HSE06 with spin-orbit coupling run on CuInP4 (No. 22) finished: offset of the lowest direct bandgap above the fundamental bandgap (HSE06 hybrid functional with spin–orbit interaction) = 0.66 eV, SOC-induced band gap narrowing (HSE06) = 0.01 eV
HSE06 with spin-orbit coupling run on CuCd3AlTe5 (No. 20) finished: offset of the lowest direct bandgap above the fundamental bandgap (HSE06 hybrid functional with spin–orbit interaction) = 0.00 eV, SOC-induced band gap narrowing (HSE06) = 0.26 eV
HSE06 with spin-orbit coupling run on BiTeI (F-43m) finished: offset of the lowest direct bandgap above the fundamental bandgap (HSE06 hybrid functional with spin–orbit interaction) = 0.28 eV, SOC-induced band gap narrowing (HSE06) = 1.03 eV
HSE06 with spin-orbit coupling run on LaBe2B3O8 (No. 1) finished: offset of the lowest direct bandgap above the fundamental bandgap (HSE06 hybrid functional with spin–orbit interaction) = 0.17 eV, SOC-induced band gap narrowing (HSE06) = 0.00 eV
HSE06 with spin-orbit coupling run on SiTe2 (No. 122) finished: offset of the lowest direct bandgap above the fundamental bandgap (HSE06 hybrid functional with spin–orbit interaction) = 0.59 eV, SOC-induced band gap narrowing (HSE06) = 0.20 eV
HSE06 with spin-orbit coupling run on α-GeTe (R3m) finished: offset of the lowest direct bandgap above the fundamental bandgap (HSE06 hybrid functional with spin–orbit interaction) = 0.29 eV, SOC-induced band gap narrowing (HSE06) = 0.13 eV
HSE06 with spin-orbit coupling run on PbS2 (No. 15) finished: offset of the lowest direct bandgap above the fundamental bandgap (HSE06 hybrid functional with spin–orbit interaction) = 0.26 eV, SOC-induced band gap narrowing (HSE06) = 0.18 eV
HSE06 with spin-orbit coupling run on KCuTe (P63/mmc) finished: offset of the lowest direct bandgap above the fundamental bandgap (HSE06 hybrid functional with spin–orbit interaction) = 0.00 eV, SOC-induced band gap narrowing (HSE06) = 0.18 eV